At the PBEsol+D3 level, a sheet of GaTe (+4% uniaxial strain in its plane, at right angles to a shortest lattice vector) shows a harmonic average of the effective mass of holes over crystal directions of 0.348 m0.

At the r²SCAN level, CuPt-ordered Ga<sub>0.5</sub>Al<sub>0.5</sub>As (uniaxial [0001] strain of -0.75%) shows a harmonic average of the effective mass of holes over crystal directions of 0.232 m0, a strain energy per atom of 0.579 meV per atom and a uniaxial stress (+ tensile, − compressive) of -1.044 GPa.

At the GGA-PBEsol level, Al<sub>4</sub>P<sub>3</sub>N (P-43m) shows a harmonic average of the effective mass of holes over crystal directions of 0.402 m0.

At the rev-vdW-DF2 level, GeBi<sub>4</sub>Te<sub>7</sub> (P-3m1) (under biaxial strain of +2% in the (0001) plane) (remark: doubtful: the gap is so narrow that the bands may be inverted) shows a harmonic average of the effective mass of holes over crystal directions of 0.080 m0.

At the r²SCAN level, NbTaLu<sub>2</sub>O<sub>8</sub> (P2) shows a harmonic average of the effective mass of holes over crystal directions of 1.778 m0.

According to r²SCAN, Pb<sub>2</sub>ZrTiO<sub>6</sub> (lead zirconate titanate 50/50) (Imm2) ([001]–[010] shear strain: +1.5%) has a harmonic average of the effective mass of holes over crystal directions of 0.579 m0, a strain energy per atom of -0.195 meV per atom and a shear stress of 0.454 GPa.

Measurements on unstrained GaP (zincblende, F-43m) find a hole mass of 0.5 m_e (300 K). According to LDA, cubic gallium monophosphide (uniaxial [110] strain of -1%) has a harmonic average of the effective mass of holes over crystal directions of 0.226 m0, a strain energy per atom of 0.896 meV per atom and a uniaxial stress (+ tensile, − compressive) of -1.452 GPa.

At the GGA-PBE level, PbCsBr<sub>2</sub>I (Amm2) shows a harmonic average of the effective mass of holes over crystal directions of 0.185 m0.

According to GLLB-SC, ordered Cd<sub>0.25</sub>Zn<sub>0.75</sub>S (P3m1) has a harmonic average of the effective mass of holes over crystal directions of 0.570 m0.

According to LDA, a freestanding sheet of ordered GeSe<sub>0.5</sub>Te<sub>0.5</sub> (in-plane strain: +1%, biaxial) has a harmonic average of the effective mass of holes over crystal directions of 0.104 m0, a strain energy per atom of 1.918 meV per atom and a mean in-plane 2D stress (positive = tensile) of 1.423 N/m.

At the r²SCAN level, PbCdSe2 (P3m1) (at 2 GPa) (remark: doubtful) shows a harmonic average of the effective mass of holes over crystal directions of 0.532 m0.

At the GGA-PBE level, Li2Sr2CTe (Pmn21) shows a harmonic average of the effective mass of holes over crystal directions of 0.431 m0.

At the GLLB-SC level, Cd3SSe2 (R3) (+3% biaxial strain in the (0001) plane) shows a harmonic average of the effective mass of holes over crystal directions of 0.320 m0.

According to GFN1-xTB (tight binding), MoW<sub>3</sub>S<sub>2</sub>Se<sub>6</sub> (P3m1) has a harmonic average of the effective mass of holes over crystal directions of 0.788 m0.

At the GGA-PBE level, In3B5N8 (C2) (remark: doubtful) shows a harmonic average of the effective mass of holes over crystal directions of 4.015 m0.

At the GGA-PBEsol level, Pb<sub>2</sub>LiO<sub>6</sub>I (Fm-3m) (remark: doubtful) shows a harmonic average of the effective mass of holes over crystal directions of 1.742 m0.

According to GGA-PBEsol, MgZnSi2O6 (C2/c) has a harmonic average of the effective mass of holes over crystal directions of 4.848 m0.

According to LDA, a freestanding sheet of ordered In<sub>0.375</sub>Ga<sub>0.625</sub>Se (in-plane strain: -2%, biaxial) has a harmonic average of the effective mass of holes over crystal directions of 1.604 m0, a strain energy per atom of 7.639 meV per atom and a mean in-plane 2D stress (positive = tensile) of -1.952 N/m.

According to GGA-PBEsol, ordered Si<sub>2.5</sub>Ge<sub>0.5</sub>N<sub>4</sub> (Cc) (uniaxial [100] strain of -0.8%) has a harmonic average of the effective mass of holes over crystal directions of 1.416 m0, a strain energy per atom of 0.694 meV per atom and a uniaxial stress (+ tensile, − compressive) of -2.449 GPa.

According to PBE+rVV10L+U, HfSi<sub>3</sub>O<sub>8</sub> (C2) (remark: doubtful) has a harmonic average of the effective mass of holes over crystal directions of 3.485 m0.

At the LDA level, wurtzite MgTe (P63mc) (+3% uniaxial strain along [1-100]) shows a harmonic average of the effective mass of holes over crystal directions of 0.422 m0 and a uniaxial stress (+ tensile, − compressive) of 1.117 GPa.

At the GFN1-xTB (tight binding) level, GeSi<sub>5</sub>C<sub>6</sub> (P3m1) (uniaxial [11-20] strain of -3%) shows a harmonic average of the effective mass of holes over crystal directions of 0.889 m0, a strain energy per atom of 11.45 meV per atom and a uniaxial stress (+ tensile, − compressive) of -10.74 GPa.

According to GGA-PBE, CsLuS2 (R-3m) has a harmonic average of the effective mass of holes over crystal directions of 0.526 m0.

At the GGA-PBEsol level, AuLiS<sub>2</sub> (P1) (remark: doubtful) shows a harmonic average of the effective mass of holes over crystal directions of 1.403 m0.

At the r²SCAN level, Pb<sub>2</sub>Ba<sub>3</sub>O<sub>7</sub> (I4/mmm) (remark: doubtful) shows a harmonic average of the effective mass of holes over crystal directions of 2.202 m0.

According to r²SCAN, Ga5P2As3 (Imm2) has a harmonic average of the effective mass of holes over crystal directions of 0.194 m0.

At the PW91 level, ZrGeO<sub>4</sub> (zirconium orthogermanate) (Cmmm) shows a harmonic average of the effective mass of holes over crystal directions of 1.729 m0.

At the r²SCAN level, cotunnite (lead dichloride) (Pnma) (biaxially strained by +4.5% in the (001) plane, cell otherwise fixed) (remark: doubtful) shows a harmonic average of the effective mass of holes over crystal directions of 3.181 m0.

According to GGA-PBEsol, Y<sub>2</sub>LuO<sub>4</sub>Cl (P4/mmm) has a harmonic average of the effective mass of holes over crystal directions of 1.145 m0.

According to PBE+D3(BJ), In3GaSe4 (P3m1) has a harmonic average of the effective mass of holes over crystal directions of 0.129 m0.

According to GGA-PBE, CaBrCl (P2/m) (+2.4% biaxial strain in the (001) plane) has a harmonic average of the effective mass of holes over crystal directions of 1.349 m0.

According to GLLB-SC, cubic barium titanium oxide (remark: doubtful) has a harmonic average of the effective mass of holes over crystal directions of 2.294 m0.